Calculated properties

Compound	Space group	Case	Method	Remark	Result
AlB2-type VB2	P6/mmm	-	optB88-vdW//rev-vdW-DF2	not checked against measurements	ΔH$_{f}$(298 K), harmonic approximation -0.712 eV/atom
bixbyite In2O3	Ia-3	vacancy of In next to a vacancy of O, charge 0, spin 1/2, on the In site with 6 O at a mean 2.19 Å, about C1 symmetry, nucleus: In with 6 O at 2.13 to 2.24 Å, 4.74 Å from the atom with the most spin	r2SCAN on HSE06 geometries	this charge is never the stable one	indium-115 quadrupole coupling constant eQV_zz/h -84.2 MHz; spin-up minus spin-down electron count in the atom's Voronoi cell 0.001 electrons
amorphous MoO$_{3}$ with 4.1 OH/nm² (model of the native oxide on Mo)	-	reaction O-H* + HfCl4 → O-HfCl3* + HCl at a full inhibitor layer of acetic acid (bound by AcOH + OH* → C2H3O2* + H2O; 4.1 per nm²), less one molecule per cell,, 1.46 nm² cell	HSE06-D3(BJ)//r2SCAN+rVV10	not checked against measurements; a structure isn't fully relaxed; from a constrained structure, not a true saddle; one patch of a glass that a learned potential made; the reference layer relaxed to a lower form; the true top may be higher	transition-state energy relative to the separated reactants -0.82 eV; energy barrier with respect to the adsorbed state 0.37 eV; ΔE‡ shift of the TS level by the inhibitor (inhibited − uninhibited, best site on each) -0.31 eV
α-cristobalite SiO2(101) with 4.9 single silanols per nm²	-	Ru atom (in a molecule with no bond to the surface; bonded to 10 C) of intact adsorbed RuCp2, coverage 0.61 per nm²	r2SCAN+rVV10	-	shortest Ru–C bond length 2.17 Å; d$_{max}$(Ru–C) 2.20 Å; height above the topmost non-hydrogen atom of the adsorbate-free surface 2.4 Å
gas-phase reaction Sn(NEtMe)4 → SnH(NEtMe)3 + MeN=CHMe	-	-	PBE0-D3(BJ)	not checked against measurements	298 K reaction enthalpy 82.9 kJ/mol; reaction entropy at a temperature of 298 K and a pressure of 1 bar 185 J/(mol K)
Mo(cyclo[CCHCHCHCHCH]) adsorbed on Si-terminated Mo5Si3(110)	-	-	rev-vdW-DF2	-	net adsorbate charge (Bader partitioning of the electron density) -0.15 e; ΔΦ$_{ads}$ at an area of 1.01 nm² per adsorbate -0.80 eV; maximum harmonic vibrational wavenumber of the adsorbate 3112 cm^-1
F/a-Al$_{2}$O$_{3}$ at 7.2 F atoms nm⁻²	-	surface F atom (bonded to Al; 0.5 Å below the surface's top heavy atom; one of 2 alike)	r2SCAN+rVV10	one small patch, and a learned potential made the glass; the surface is metastable, as it has a lower form	interatomic distance between bonded F and Al atoms 1.66 Å
amorphous InGaZnO4 (cooled at 3 K/ps)	-	In atom (bonded to 5 O; 3.83 Å from the defect) at interstitial H (charge -1; as H on metal; nearest metals In at 1.7 Å, Zn at 2.5 Å, Ga at 2.7 Å, Ga at 2.7 Å and Ga at 3.6 Å)	HSE06 on r2SCAN geometries	such values missed their lab check, which had only other elements; a learned potential made the glass; usually not the lowest form at this charge; includes a lasting rearrangement of the glass	¹¹⁵In NMR quadrupolar coupling parameter C_Q 378 MHz